| compound | system | functional | remark | result |
|---|---|---|---|---|
| dehydrated amorphous SiO$_2$ with strained, exposed Si sites and 1.4 free OH/nm² | N atom (in C3H8N; bonded to 2 C, and to Si of the surface; accepting an H bond from O) of reacted Hf(NEtMe)4 (split into C6H16HfN2 (on O and Si) and 2 × C3H8N (on Si)), surface coverage 0.69 nm⁻² | PBEsol ΔSCF on r2SCAN+rVV10 geometries | not checked against measurements; one small patch, and a learned potential made the glass; the surface is metastable, as it has a lower form; other products may be lower | N 1s binding energy shift vs. N bound to 2 C and Hf in gaseous TEMAH 1.31 eV |
| β-trisilicon tetranitride | vacancy–carbon complex (VN–CSi), charge +3, on the N site with 3 Si at 1.73 Å, atom: N with 1 C at 1.40 Å and 2 Si at 1.82 to 1.84 Å, 1.4 Å from the defect | r2SCAN ΔSCF | such values missed their lab check | N 1s binding energy shift with respect to the corresponding site in the pristine bulk 2.64 eV; N 1s core-level binding energy shift relative to the average over N sites in the perfect crystal 2.74 eV; N 1s initial-state CLS vs. the equivalent site in defect-free bulk 2.85 eV; screening contribution to the N 1s binding-energy shift with respect to the corresponding site in the pristine crystal -0.21 eV |